Computed values

| Compound | Symmetry | Functional | Formation energy from the elements [eV atom⁻¹] |
|---|---|---|---|
| PbHgSeTe | P-6m2 | rVV10 | -0.10 |
| ScAgS2 | P-421m | PET-OMat-S (machine-learned potential) | -1.19 |